MgGeTi2O6 (#146) by MACE-MPA-0 (machine-learned potential) (remark: doubtful: the cell and its end members may not have kept one structure) => energy of mixing from MgTiO3 and GeTiO3 in the R-3 structure 95.80 meV/atom